Simulation summary

compound, space group, system, method, remark, result
CdO3Zn2, Cm, "+0.75% shear, axes [100] and [010]", r2SCAN, -, energy relative to the unstrained cell 0.046 meV/atom; shear stress 0.198 GPa
ordered Mg0.5Hg0.5In2S4, F-43m, "(110) biaxial strain, ε∥ = +4.5%, ε⊥ = 0", MACE-MPA-0 (machine-learned potential), -, "energy relative to the unstrained cell 37.59 meV/atom; mean in-plane stress, positive in tension 5.074 GPa"
CSi2, P-3m1, uniaxial [11-20] strain of -0.75%, MACE-MPA-0 (machine-learned potential), -, "energy relative to the unstrained cell 0.334 meV/atom; uniaxial stress, positive in tension -1.213 GPa"
ordered Ga0.8Al0.2As0.6Sb0.4, Cm, under biaxial strain of -1.6% in the (001) plane, PBE, -, "energy relative to the unstrained cell 4.778 meV/atom; mean in-plane stress, positive in tension -1.792 GPa"
BaO6PbSnTi, F-43m, "+2.4% [001] uniaxial strain, lateral dimensions fixed", LDA, -, "energy relative to the unstrained cell 6.296 meV/atom; uniaxial stress, positive in tension 6.810 GPa"
ordered Sn0.25Si0.75, P-4m2, "+1.8% shear, axes [100] and [001]", optB88-vdW, -, energy relative to the unstrained cell 1.407 meV/atom; shear stress 1.042 GPa
ZnS (zinc sulfide), P63mc, under biaxial strain of +1.6% in the (0001) plane, Stillinger-Weber (force field), -, "energy relative to the unstrained cell 2.903 meV/atom; mean in-plane stress, positive in tension 1.432 GPa"
ordered SnS1.25Se0.75, Cm, "-3.6% [010] uniaxial strain, lateral dimensions fixed", PET-OMat-S (machine-learned potential), -, "energy relative to the unstrained cell 8.107 meV/atom; uniaxial stress, positive in tension -2.998 GPa"
SiTe6Ti2, C2/m, under biaxial strain of -2% in the (001) plane, rev-vdW-DF2, doubtful, energy relative to the unstrained cell 7.384 meV/atom
ferroelectric lithium tantalate, R3c, under biaxial strain of +3.6% in the (0001) plane, PBE, -, "energy relative to the unstrained cell 17.10 meV/atom; mean in-plane stress, positive in tension 6.814 GPa"
BaBi2Mg2, P-3m1, under biaxial strain of -1.5% in the (0001) plane, PET-OMAD-S+D3(BJ) (machine-learned potential), -, "energy relative to the unstrained cell 3.149 meV/atom; mean in-plane stress, positive in tension -1.039 GPa"
SnPbSeTe, P4/mmm, -1.5% uniaxial strain along [001], PET-OMAD-S (machine-learned potential), -, "energy relative to the unstrained cell 2.694 meV/atom; uniaxial stress, positive in tension -1.968 GPa"
Co2Fe2NiPd3, P2/m, under biaxial strain of +1.6% in the (001) plane, PET-OMat-S (machine-learned potential), -, "energy relative to the unstrained cell 6.785 meV/atom; mean in-plane stress, positive in tension 5.079 GPa"
Ge2NiPd, Pmn21, "+5.4% shear, axes [100] and [001]", PET-OMat-S (machine-learned potential), -, energy relative to the unstrained cell 7.782 meV/atom; shear stress 2.987 GPa
TaZn2, Cmmm, uniaxial [001] strain of +1.6%, PET-OMat-S (machine-learned potential), -, "energy relative to the unstrained cell 2.060 meV/atom; uniaxial stress, positive in tension 2.849 GPa"
Si8TaW3, I4/mmm, "+3% [001] uniaxial strain, lateral dimensions fixed", MACE-MPA-0 (machine-learned potential), -, "energy relative to the unstrained cell 23.32 meV/atom; uniaxial stress, positive in tension 17.25 GPa"
ZnGeN2 (zinc germanium nitride), P3m1, under biaxial strain of +1.5% in the (0001) plane, PBE+D3(BJ), -, "energy relative to the unstrained cell 5.296 meV/atom; mean in-plane stress, positive in tension 4.686 GPa"
Ag6Au5In3, P3m1, under biaxial strain of -2.25% in the (0001) plane, PET-OMat-S (machine-learned potential), -, "energy relative to the unstrained cell 5.470 meV/atom; mean in-plane stress, positive in tension -2.026 GPa"
B1 lanthanum arsenide, -, "(001) biaxial strain, ε∥ = -3.6%, ε⊥ = 0", r2SCAN, -, "energy relative to the unstrained cell 51.11 meV/atom; mean in-plane stress, positive in tension -8.336 GPa"
SiO2, P6222, "+3% biaxial strain in the (11-20) plane, other dimensions held", PBE, doubtful, energy relative to the unstrained cell 22.81 meV/atom
LiCaAlF6, P-31c, +2% biaxial strain in the (0001) plane, PBE, -, "energy relative to the unstrained cell 2.493 meV/atom; mean in-plane stress, positive in tension 2.033 GPa"
HfTiS4, P-3m1, "+2% biaxial strain in the (0001) plane, other dimensions held", r2SCAN+D3(BJ), -, "energy relative to the unstrained cell 8.602 meV/atom; mean in-plane stress, positive in tension 3.411 GPa"
Ti3PdSi4, Pm, +1% biaxial strain in the (001) plane, PET-MAD-S 1.6 (machine-learned potential), -, "energy relative to the unstrained cell 1.877 meV/atom; mean in-plane stress, positive in tension 2.003 GPa"
Ga5AlN6, Cm, -1.2% biaxial strain in the (001) plane, PET-OMAD-S (machine-learned potential), -, "energy relative to the unstrained cell 4.281 meV/atom; mean in-plane stress, positive in tension -5.176 GPa"